crystal & case & theory & remark & energy of mixing from NbMoSe4 and TaMoSe4 as such sheets [meV/atom] \\
\hline
ordered Ta₀.₅Nb₀.₅MoSe₄ & freestanding sheet & PBEsol & doubtful: it includes the strain energy of another functional's geometry & -0.534 \\